| formula | symmetry | system | functional | result |
|---|---|---|---|---|
| ZnCd₆S₇ | I-4m2, no. 119 | - | PET-OMat-S+D3(BJ) (machine-learned potential) | E_f -0.70 eV atom⁻¹ |
| Ti₂HfSr₃O₉ | P-3m1, no. 164 | -1.5% biaxial strain in the (0001) plane | MACE-MPA-0 (machine-learned potential) | atomic volume 12.6 Å³ per atom |